Computed values

## the Σ3 (11-1)/(-1-15)[1-10] asymmetric tilt grain boundary in diamond-cubic Si
HSE06 results
remark: from thin grains and few k-points, so it can be tenths of an eV off; a lower structure may exist
calculated forbidden gap: 1.46 eV
topmost occupied level with respect to the bulk VBM: -0.14 eV
lowest unoccupied level relative to the bulk CBM: 0.19 eV